Simulation summary

Ti₃HfN₂ (010) (Amm2, #38), 10.4 Å thick film | PBE (remark: doubtful: it includes the strain energy of another functional's geometry) | surface energy 2.2 J/m2